1. YGe in Pnma, (100) surface, 11.8 Å film: r²SCAN+rVV10 work function 2.52 eV